Calculated properties

DFT-HSE06 run on m-HfO2, aluminum at the hafnium position paired with silicon at the hafnium position finished: complex binding energy (isolated defects minus complex) for Al_Hf^× + Si_Hf^× ⇌ (Al_Hf-Si_Hf)^× = 1.00 eV, complex binding energy (isolated defects minus complex) for Al_Hf′ + Si_Hf^× ⇌ (Al_Hf-Si_Hf)′ = 0.85 eV